Simulation summary

| Compound | Space group | Method | Hole mobility in the basal plane, where the crystal is tetragonal, trigonal or hexagonal [cm²/(V s)] | Acoustic phonons' share of the holes' resistance, to the nearest 5% [%] |
|---|---|---|---|---|
| LaHSe | P6₃/mmc, #194 | PBEsol, with HSE06's band energies | 86 | 0.0 |